Within r²SCAN+rVV10, a free-standing (011) slab of polar orthorhombic (Pca21) HfO2 with 8 cation layers (1 N on O sites at the positive face and as many added H⁺ at the negative face per 37 Å² cell, polar c axis) (remark: not checked against measurements) is found to have a surface energy (mean of both faces, relative to the crystal and free NH3 and H2O at 0 K) of 2.22 J/m2, an energy relative to the bulk monoclinic (P21/c) phase and free NH3 and H2O at 0 K of 687.2 meV per cation and an energy of the crystal that it was cut from relative to the bulk monoclinic (P21/c) phase of 44.8 meV per cation.
Within PBEsol on HSE06 geometries, the point defect Re_Ga in InGaZnO4 in P2/m, No. 10 (Ga and Zn ordered in rows, charge +3, spin 1/2, about Cs symmetry, nucleus: Zn with 4 O at 1.91 to 2.10 Å, 3.34 Å from the atom with the most spin, mean of 2 alike) (remark: the isotropic part lacks core polarization) is found to have an isotropic ⁶⁷Zn hyperfine coupling a of 1.20 MHz and an axial ⁶⁷Zn hyperfine coupling b (A∥ = a + 2b) of 0.13 MHz.
Within ωB97M-V/SMD//B3LYP-D4, the first intermediate in the aqueous cleavage of the Si-O bond of Si(OSiH3)(OH)F-OSiH3 (a cluster model of SiO2) by acid hydrolysis with H3O⁺ (3 further explicit waters, etchant at 1 mol/L, associative path; at this point: adduct) is found to have a Si-O Wiberg bond order (bond to the leaving group) of 0.70, an intrinsic atomic orbital charge on the central Si of 1.93 e and an intrinsic atomic orbital charge on the leaving O of -1.02 e.
Within r²SCAN, iron diffusion by exchange with a vacancy in TiAl3 in I4/mmm, No. 139 (substituting for Al, as a complex with a vacant Al site) is found to have a Bader charge of Fe (at the transition state) of -0.76 e, a magnetic moment of Fe (at the transition state) of 2.79 μB, a relaxation volume (at the transition state) of -4.0 Å³, a shortest Fe-Al distance (at the transition state) of 2.63 Å and a shortest Fe-Ti distance (at the transition state) of 2.76 Å.